Simulation summary

Calculations on LaPaO4 (Fd-3m) (ion: O, by: vacancy, directions: 3) with a search for hops corrected in HSE06 (with a learned potential, which alone relaxed some or all structures) yield an O vacancy migration barrier for 3D diffusion (HSE06) of 2.44 eV. With HSE06 (on a learned potential's structures, which DFT didn't relax again where its forces were small, with any size correction from that potential's own relaxations, and in HSE06's lattice), we obtain for AlCrO3 (R3c) (ion: O, by: vacancy, directions: 3) (remark: here with no correction for the supercell's size) an O vacancy migration barrier for 3D diffusion (HSE06) of 1.27 eV. Calculations on LaY7O12 (C2/c) with HSE06 (on a learned potential's structures, which DFT didn't relax again where its forces were small, with any size correction from that potential's own relaxations, and in HSE06's lattice) (remark: here with no correction for the supercell's size) yield an O vacancy migration barrier for 3D diffusion (HSE06) of 1.15 eV. With HSE06 (on a learned potential's structures, which DFT didn't relax again where its forces were small, with any size correction from that potential's own relaxations, and in HSE06's lattice), we obtain for LiNbO3-type PbZnO3 (ion: O, by: vacancy, directions: 3) (remark: here with no correction for the supercell's size) an O vacancy migration barrier for 3D diffusion (HSE06) of 0.73 eV.